Calculations on an O atom (of a hydroxyl; neighbours In at 2.14 Å (which has 6 O), In at 2.34 Å (6 O), In at 2.43 Å (5 O); H at 0.969 Å; 0.97 Å from the defect) at interstitial H (charge +1; as a hydroxyl; nearest metals In at 2.5 Å, In at 2.8 Å, In at 2.9 Å, In at 3.1 Å and In at 3.1 Å) in In-Ga-Zn oxide (amorphous, 3:1:1 metal atomic ratio) (1 eV smearing, energy calibration from the experimental ZnO peak position) with LAK with a full core hole on r2SCAN geometries (remark: not checked against measurements; a learned potential made the glass) yield a peak cross-section of the O K-edge absorption (1st of 3 peaks) of 1.38 Mb, a peak cross-section of the O K-edge absorption (2nd of 3 peaks) of 0.75 Mb and a peak cross-section of the O K-edge absorption (3rd of 3 peaks) of 0.49 Mb.
Calculations on the reaction C4H9S* + H2 → BuSH + H* at a full inhibitor layer of butanethiol (bound by BuSH + OH* → C4H9S* + H2O; 3.3 per nm²) on non-crystalline HfO2 with 6.7 surface OH groups per square nanometer (slab cell with a surface area of 1.19 nm²) with r2SCAN+rVV10 (remark: this method missed its lab check on layers' densities and losses; one patch of a glass that a learned potential made) yield an activation barrier (from the adsorbed state) of 1.86 eV, a transition-state energy (relative to the separated reactants) of 1.83 eV, a reaction energy (from the separated reactants to the adsorbed products) of 1.66 eV, a reaction energy (from the separated reactants to the separated products) of 2.24 eV and a desorption energy of the gaseous product of 0.58 eV.
Calculations on the gas-phase ion-pair formation e⁻ + Si(vinyl)2 → Si(vinyl)⁺ + C2H3⁻ + e⁻ with PBE0-D3(BJ)//ωB97X-D3(BJ) (remark: not checked against measurements) yield a thermochemical threshold energy at 0 K of 9.85 eV.
With r2SCAN, we obtain for a Ga atom (neighbours O at 1.82, 1.84 and 1.91 Å; H at 1.62 Å; nearest metal Zn at 3.03 Å; 1.62 Å from the defect) at an O vacancy holding one H (charge 0; as H on metal; the missing O was bonded to 3 Ga; nearest metals Ga at 1.7 Å, Ga at 2.2 Å, Ga at 2.3 Å, Zn at 3.2 Å and Ga at 3.5 Å) in amorphous Ga-Zn oxide (Ga:Zn = 5:1) (remark: a learned potential made the glass; this form is never the stable one in HSE06) a net s spin on the atom (in its PAW sphere) of 0.041 electrons, a net p spin on the atom (in its PAW sphere) of 0.044 electrons and a net d spin on the atom (in its PAW sphere) of 0.005 electrons.
Calculations on the vapor-phase elimination of atomic F from WFCl3 to give WCl3 with PBE0-D3(BJ)//ωB97X-D3(BJ) (remark: not checked against measurements) yield a bond dissociation energy at 0 K of 4.99 eV.
With transition-state theory on r2SCAN+rVV10, we obtain for the reaction O-H* + SiH4 → O-SiH3* + H2 (first ligand exchange) on α-cristobalite SiO2(101) terminated by 4.9 non-geminal single silanol groups per nm² (lateral cell area of 1.63 nm²) (remark: this method missed its lab check on barriers) a log10 of the rate constant of crossing the barrier in s⁻¹ (from the adsorbed state, 300 °C) of -2.1 and a log10 of the rate constant of crossing the barrier in s⁻¹ (from the adsorbed state, 400 °C) of -0.2.
With HSE06 (partly with r2SCAN force constants) + T-matrix and Boltzmann transport, we obtain for Ta on Ge's site in diamond-cubic Ge (space group Fd-3m) (charge -1, 2 unpaired electrons, no free-carrier scattering, 1e20 defects/cm³) (remark: the same calculation in r2SCAN missed its lab check on dopants that give free carriers; leaves out scattering by the defect's spin or reorientation; from a small supercell, whose images affect the defect strongly) a reduction of the lattice thermal conductivity at 300 K of 46 % and an added thermal resistivity at 300 K of 13 m K/kW.
With ωB97M-V/SMD//B3LYP-D4, we obtain for the Ge(GeH3)(OH)2-GeH3 + ClO⁻ reaction (aqueous Ge-Ge oxidation, cluster model of Ge) (explicit solvation by 3 extra waters, 1 molar etchant, oxidation in more than one elementary step) (remark: this method missed its lab check; the change with temperature is unreliable; ωB97M-V's barriers for Ge and SiGe are far above those from measured etch rates) a Gibbs energy barrier at 80 °C (largest rise from the reactants or any minimum reached first) of 97.5 kJ/mol and a log10 of the Eyring rate per bond in s⁻¹ (80 °C, 1 mol/L of etchant) of -1.6.
With transition-state theory on RPBE, we obtain for a single Ru adatom at a B step (with a triangular microfacet) of fcc Co(111) (remark: the same calculation in r2SCAN+rVV10 missed its lab check on barriers; only a scale, as the barrier is under 3 kT) a rate per path of hopping on the terrace (250 °C) of 2e+11 s⁻¹ and a rate per path of hopping on the terrace (400 °C) of 3.4e+11 s⁻¹.
Calculations on B1-phase GaN with Ca occupying 8.33% and Ge occupying 8.33% of cation sites (zero external stress, random alloy modelled by one Ga40Ca4Ge4N48 SQS) with HSE06 on r2SCAN+rVV10 geometries (remark: the same calculation in r2SCAN+rVV10 missed its lab check) yield an energy relative to the wurtzite phase of 774.0 meV per formula unit.
Calculations on a C atom (bonded to 1 F at 1.43 Å and 3 Si at 1.89 to 1.91 Å; bonded to the added F; 0.7 Å into the 4H-SiC from the interface at the C face (000-1) of 4H-SiC) at a C dangling bond (backed by three Si) with added F (charge 0; at the interface at the C face (000-1) of 4H-SiC) in a stack of 4H-SiC/SiO2 heterostructure formed on the polar faces (model no. 3) with HSE06 (remark: one small model of the interface) yield an intrinsic-atomic-orbital (IAO) charge of C (ground state) of -0.49 e.
With r2SCAN-D4//ωB97X-D3(BJ), we obtain for dissociative electron attachment to gas-phase SOF3 yielding SOF2⁻ + F (remark: not checked against measurements) a thermochemical threshold energy at 0 K of 0.05 eV.
With PBE0-D3(BJ)//ωB97X-D3(BJ), we obtain for the gas-phase dissociative ionization e⁻ + IrCp(CO)(CNMe) → Ir(CO)(CNMe) + Cp⁺ + 2 e⁻ (CNMe: methyl isocyanide) (remark: not checked against measurements) a thermochemical threshold energy at 0 K of 12.10 eV.
With PBEsol on r2SCAN+rVV10 geometries, we obtain for 180° domain wall on (010) in ferroelectric orthorhombic Pca2_1 HfO2 with Ti substituted for Hf at the wall (wall without tetragonal-mode reversal or polar-layer shift, one q = 0 defect per 53 Å² of wall, located at (0, 0, 0) in the non-polar parent cell) (remark: not checked against measurements) a binding energy to the wall (positive if they attract) of 0.256 eV and a size of its energy difference between the two domains of 0.001 eV.
Calculations on K on Zn's site in ZnInGaO4 (space group R3m) with DD-RSH-CAM (remark: a lower state may be missing; the carriers may be the host's own; a charge may not be stable; a further charge may be stable; this method missed its lab check) yield a highest stable charge of 1 e.
With r2SCAN, we obtain for an N dangling bond (backed by three Ga) near the interface of Al2O3 on GaN(0001) (1.1 Å into the GaN from interface 2, the N face, (000-1), of GaN against Al2O3, total charge +1, reaction: among the atoms of N-H + H on an anion, a step that breaks N-H, Al-O, Al-O, Al-O and O-H and forms N-H, Al-O, O-Al, Al-O and O-H) (remark: one path at one site in one model; a more direct path may be much lower; only H's modes are counted; not checked against measurements) a zero-point correction to the forward barrier (with hydrogen) of -0.159 eV, a zero-point correction to the forward barrier (with deuterium) of -0.113 eV, a zero-point correction to the reverse barrier (with hydrogen) of -0.159 eV, a zero-point correction to the reverse barrier (with deuterium) of -0.112 eV, a zero-point correction to the reaction energy (with hydrogen) of 0.000 eV and a zero-point correction to the reaction energy (with deuterium) of 0.000 eV.